Computed values

| Compound | Symmetry | Method | Shear modulus [GPa] | Young's modulus [GPa] | measured |
|---|---|---|---|---|---|
| SnNa2O3 | C2/c, no. 15 | r²SCAN | 62 | 152 | - |
| fluorite CdF2 | - | r²SCAN | 35 | 94 | shear modulus 33 GPa |
| antifluorite Na2S | Fm-3m | r²SCAN | 20 | 49 | - |
| LuLiO2 | I4_1/amd, no. 141 | r²SCAN | 66 | 165 | - |